## monoclinic YSiF7 (space group P21, no. 4)
r2SCAN results
specific isochoric heat capacity c_v at T = 298 K: 0.686 kJ/(kg K)